Simulation summary

Compound  Symmetry  Method  Remark  Energy of mixing from V6CoNi and V6FeNi in the Pm-3 structure [meV/atom]
V12FeCoNi2  Fm-3  LAK  doubtful: it includes the strain energy of another functional's geometry  -2.970